DFT results

We ran HSE06+D3(BJ) on C₁₀H₁₆O₅ [P1] (2 GPa) and found that its calculated Eg is 7.29 eV.